r2SCAN + dilute-defect thermodynamics run on Al3Li (space group Pm-3m), Al excess of 0.2 at.% (remark: this method missed its lab check on diffusion in compounds; a lower path may exist) finished: effective activation energy for Li vacancy-mediated diffusion at 300 °C (formation + migration) = 1.88 eV